{"compound": "CsLi3TaNb3S12", "space_group": "R-3", "method": "PBEsol", "remark": "doubtful: the cell and its end members may not have kept one structure", "energy of mixing from CsLi3Ta4S12 and CsLi3Nb4S12 in the Im-3 structure [meV/atom]": 0.028}